Compound	Theory	Remark	Result
I4/m Ti5Te4(110) on P42/mnm MgF2(100)	r²SCAN+rVV10 with HSE06 band edges	this method failed a lab check: a barrier's change between two metals on one substrate	Schottky barrier height for electrons 1.79 eV; Schottky barrier height for holes 7.84 eV
Fm-3m Ag(100) on I-4 ZnGa2Te4(100)	r²SCAN+rVV10 with HSE06 band edges	this method failed a lab check: a barrier's change between two metals on one substrate	Schottky barrier height for electrons 0.79 eV; Schottky barrier height for holes 0.75 eV
perovskite YScO3(110) contacted by hexagonal Pd2Si(11-21)	r²SCAN+rVV10 with HSE06 band edges	this method failed a lab check: a barrier's change between two metals on one substrate	Schottky barrier height for electrons 3.08 eV; Schottky barrier height for holes 3.22 eV
trigonal CaZn2P2(0001) contacted by cubic Co2MnGa(111)	r²SCAN+rVV10 with HSE06 band edges	this method failed a lab check: a barrier's change between two metals on one substrate	Schottky barrier height for electrons 0.69 eV; Schottky barrier height for holes 0.80 eV
interface between Tl(0001) and LiNbO3(11−20)	r²SCAN+rVV10 with HSE06 band edges	-	Schottky barrier height for electrons 0.63 eV
monolayer ZrS2 on TiSe2	r²SCAN+rVV10 with HSE06 band edges	this method failed a lab check: a barrier's change between two contacts, against spectra	Schottky barrier height for electrons 0.465 eV; Schottky barrier height for holes 1.521 eV
K on SiGe(001)	r²SCAN with HSE06 band edges	-	Schottky barrier height for electrons 0.92 eV; Schottky barrier height for holes 0.11 eV
Si(111)–V3Sn interface	r²SCAN with HSE06 band edges	this method failed its lab check	Schottky barrier height for electrons 0.24 eV; Schottky barrier height for holes 0.88 eV
InSe(0001) (P63/mmc) contacted by C15 YPt2(111)	r²SCAN+rVV10 with HSE06 band edges	this method failed a lab check: a barrier's change between two metals on one substrate	Schottky barrier height for electrons 0.71 eV; Schottky barrier height for holes 0.42 eV
TaNi3 on CdTe(110)	r²SCAN with HSE06 band edges	this method failed its lab check	Schottky barrier height for electrons -0.06 eV; Schottky barrier height for holes 1.30 eV
orthorhombic Ba5Sb4(001) contacted by monoclinic TaSb2(10-1)	r²SCAN+rVV10 with HSE06 band edges	this method failed a lab check: a barrier's change between two metals on one substrate	Schottky barrier height for electrons 0.69 eV; Schottky barrier height for holes 0.03 eV
InGaAs2(001)–PdSn interface	r²SCAN with HSE06 band edges	this method failed its lab check	Schottky barrier height for electrons 0.05 eV; Schottky barrier height for holes 0.47 eV
tetragonal AgInS2(101) contacted by monoclinic Ta2Te3(20-1)	r²SCAN+rVV10 with HSE06 band edges	this method failed a lab check: a barrier's change between two metals on one substrate	Schottky barrier height for electrons 0.56 eV; Schottky barrier height for holes 0.89 eV
GaN(000-1)–YNi5 interface	r²SCAN with HSE06 band edges	this method failed its lab check	Schottky barrier height for electrons 0.65 eV; Schottky barrier height for holes 2.50 eV
monoclinic TiS3(001) contacted by orthorhombic Co2Si(001)	r²SCAN+rVV10 with HSE06 band edges	this method failed a lab check: a barrier's change between two metals on one substrate	Schottky barrier height for electrons 0.13 eV; Schottky barrier height for holes 0.96 eV
CuAl on Si(111)	r²SCAN with HSE06 band edges	this method failed its lab check	Schottky barrier height for electrons 0.56 eV; Schottky barrier height for holes 0.56 eV
ErSi on Si(111), with segregated Te	r²SCAN with HSE06 band edges	this method failed its lab check; 4f levels left out	Schottky barrier height for electrons 0.61 eV; Schottky barrier height for holes 0.50 eV
interface between Nb(110) and Sr-ended SrZrO3(010)	r²SCAN+rVV10 with HSE06 band edges	-	Schottky barrier height for electrons 0.92 eV
tetragonal NiSi3P4(101) contacted by orthorhombic BaPd(010)	r²SCAN+rVV10 with HSE06 band edges	this method failed a lab check: a barrier's change between two metals on one substrate	Schottky barrier height for electrons 0.59 eV; Schottky barrier height for holes 0.32 eV
tetragonal Sr3SiO5(101) contacted by α-V2C(111)	r²SCAN+rVV10 with HSE06 band edges	this method failed a lab check: a barrier's change between two metals on one substrate	Schottky barrier height for electrons 1.98 eV; Schottky barrier height for holes 3.63 eV
Ge(001)–YRh5 interface	r²SCAN with HSE06 band edges	this method failed its lab check	Schottky barrier height for electrons 0.56 eV; Schottky barrier height for holes 0.09 eV
R-3m Pt2Te3(0001) on P-1 In4Sn3O12(001)	r²SCAN+rVV10 with HSE06 band edges	this method failed a lab check: a barrier's change between two metals on one substrate	Schottky barrier height for electrons -0.09 eV; Schottky barrier height for holes 2.87 eV
monoclinic AlGa3N4(010) [wurtzite (11-20)] contacted by hexagonal Hf(0001)	r²SCAN+rVV10 with HSE06 band edges	this method failed a lab check: a barrier's change between two metals on one substrate	Schottky barrier height for electrons 0.88 eV; Schottky barrier height for holes 2.85 eV
cubic BaTe(100) contacted by tetragonal WSi2(001)	r²SCAN+rVV10 with HSE06 band edges	this method failed a lab check: a barrier's change between two metals on one substrate	Schottky barrier height for electrons 0.77 eV; Schottky barrier height for holes 1.27 eV
ferroelectric orthorhombic ZrO2(210) contacted by hexagonal Cr2AlC(0001)	r²SCAN+rVV10 with HSE06 band edges	this method failed a lab check: a barrier's change between two metals on one substrate	Schottky barrier height for electrons 1.33 eV; Schottky barrier height for holes 4.17 eV
interface between Mo(110) and tetragonal zirconia-structured ZrO2(101)	r²SCAN+rVV10 with HSE06 band edges	-	Schottky barrier height for electrons 1.55 eV
cubic BP(110) contacted by tetragonal CrO2(110)	r²SCAN+rVV10 with HSE06 band edges	this method failed a lab check: a barrier's change between two metals on one substrate	Schottky barrier height for electrons 1.10 eV; Schottky barrier height for holes 0.85 eV
AlGaN2(0001)–Pd2Ge interface	r²SCAN with HSE06 band edges	this method failed its lab check	Schottky barrier height for electrons 1.98 eV; Schottky barrier height for holes 2.20 eV
P63/mcm Hf5Si3(10-10) on I41/amd HfSiO4(101)	r²SCAN+rVV10 with HSE06 band edges	this method failed a lab check: a barrier's change between two metals on one substrate	Schottky barrier height for electrons 1.99 eV; Schottky barrier height for holes 5.30 eV
6H-SiC(000-1)–BaGe interface	r²SCAN with HSE06 band edges	this method failed its lab check	Schottky barrier height for electrons 2.44 eV; Schottky barrier height for holes 0.47 eV
YIr2 on ZnO(10-10)	r²SCAN with HSE06 band edges	this method failed its lab check	Schottky barrier height for electrons -0.40 eV; Schottky barrier height for holes 2.90 eV
cubic SrS(100) contacted by tetragonal Nb5Se4(110)	r²SCAN+rVV10 with HSE06 band edges	this method failed a lab check: a barrier's change between two metals on one substrate	Schottky barrier height for electrons 1.11 eV; Schottky barrier height for holes 2.31 eV